Calculated properties

- reaction of adsorbed BH$_{3}$ with adsorbed F to give adsorbed BH$_{2}$ and adsorbed HF on Ru(0001) pre-covered with 11.8 F atoms per nm², lateral cell area: 1.02 nm²: harmonic transition-state theory on RPBE//rev-vdW-DF2 (remark: an adsorbed state may be short-lived; only an estimate, as no saddle converged) base-10 logarithm of the per-site reverse rate constant in s⁻¹ at 300 °C and unit coverages -11.3